First-principles data

hybrid DFT (HSE06) predicts that an O vacancy near the interface of GeO2 on Ge(110) (5.2 Å into the amorphous GeO2 from interface 1, at a site bonded to 2 Ge) (remark: one site in one model; this method missed its lab check) has a Fermi contact coupling of 73Ge at the atom carrying the most spin, charge state +1 of -575.5 MHz.
r²SCAN on HSE06 geometries gives Os_Al in sapphire (Al2O3) (charge -2, spin 1/2, about C1 symmetry, nucleus: Os with 6 O at 2.08 to 2.39 Å, part of the defect and with the most spin) (remark: transition-metal guests' couplings missed their lab check; this charge is never the stable one; the orbital term is left out, and may be large; the isotropic part lacks core polarization; in a test radical the isotropic part was over 25% off the all-electron value) a ¹⁸⁹Os hyperfine anisotropy (A∥ − A_iso)/2 of 43.9 MHz.